Heusler Ni2MnSn(110) slab (Fm-3m, no. 225), 6.3-Å-thick slab
functional: PBEsol
calculated Eg: 0.00 eV

rhodium bromide (RhBr3) (C2/m, no. 12), 2D sheet, 4 layers thick
functional: HISS
calculated Eg: 3.37 eV

intermetallic VIr3(0001) slab (P63/mmc, no. 194), 4.3-Å-thick slab
functional: HSE06
calculated Eg: 0.00 eV

Hf3Mn2Pd (P4/mmm), (110) surface, 9.0 Å film
functional: BEEF-vdW
calculated Eg: 0.00 eV

titanium niobium cobalt silicide (Ti3NbCo4Si4) (Pm, no. 6)
functional: HSE06
calculated Eg: 0.00 eV

Hf6Zr2C4N (C2/m, no. 12)
functional: PBEsol
calculated Eg: 0.00 eV

TaNiAl2 (P4/mmm)
functional: HSE03+SOC
calculated Eg: 0.00 eV

CsBr, (10-10) film, about 13 Å thick, with Rb for the outermost Cs
functional: HSE06
calculated Eg: 4.98 eV

LiFeAl2O6 (C2/m), (010) surface, 8.4 Å film
functional: HISS
remark: not the ground state
calculated Eg: 3.05 eV

SrSiH6 (R-3m)
functional: PBEsol
calculated Eg: 1.68 eV

ordered SnCd0.75Hg0.25Se2 (R3m, no. 160)
functional: HSE06+D3
calculated Eg: 0.90 eV

CmCl3(0001) slab (P63/m, no. 176), 10.3-Å-thick slab
functional: HSE06
calculated Eg: 5.07 eV